Compound, Symmetry, Case, Theory, Remark, Result
cubic CdK₆Br₈, "Fm-3m, no. 225", -, DFT-HSE06, -, calculated minimum direct band gap 4.68 eV
tetragonal Zn₂CdMgTe₄(001) surface, "I-4, no. 82", -, r2SCAN+rVV10, -, γ_surf 0.51 J/m2
triclinic W₇PdSe₁₆, "P1, no. 1", -, r2SCAN+rVV10, -, volume per atom 21.0 Å³ per atom
triclinic Ti₃MgLa₂Ca₂O₁₂, "P1, no. 1", -, DFT-r2SCAN, -, net spin moment 0.00 μB per atom
MgHg2Se3, Imm2, -, DFT-HSE06, -, calculated energy band gap 0.97 eV
triclinic Sn₃Ti₁₆MnO₄₀, "P1, no. 1", -, DFT-r2SCAN, -, density 4.73 g cm⁻³; energy above the convex hull of competing phases 30 meV/atom; energy of cohesion 6.37 eV/atom
Sc2Co21B6, Fm-3m, -, DFT-r2SCAN, -, E_form -0.19 eV/atom
Ba4ZrN4, P-1, -, DD-r2SCANH with spin-orbit coupling, -, DD-r2SCANH minimum direct gap minus fundamental gap 0.00 eV
orthorhombic IrTiBa₃O₇, "Cmcm, no. 63", -, DFT-r2SCAN, the magnetic order is undecided, site magnetic moment (max.) 0.44 Bohr magnetons; saturation magnetisation μ_0M_s 0.07 T; absolute DOS spin polarization at EF 100 %; E(lowest non-FM order) − E(FM) 1 meV per magnetic atom
orthorhombic Sn₂Fe, "Fddd, no. 70", -, DFT-r2SCAN, -, modulus of rigidity (G) 37 GPa; modulus of elasticity 95 GPa
monoclinic Hf₅ScN₆, "C2/m, no. 12", -, DFT-r2SCAN, -, net spin moment 0.00 μB per atom
CrIr3, P63/mmc, -, DFT-r2SCAN, -, E_form -0.21 eV/atom
hexagonal GaZr₄C₂, "P6₃/mmc, no. 194", -, DFT-r2SCAN, -, bulk modulus 132 GPa
tetragonal BiMgK, "P4/nmm, no. 129", -, DFT-r2SCAN, -, E_form -0.63 eV/atom
monoclinic In₅As₃Se₃, "Cm, no. 8", carriers: holes, "HSE06 with spin-orbit coupling where it matters, averaged at 300 K, over all directions", -, avg. mh* at the HSE06 level 0.39 m0
tetragonal Pd₂YSi₂(102) surface, "I4/mmm, no. 139", -, r2SCAN+rVV10, -, γ_surf 1.76 J/m2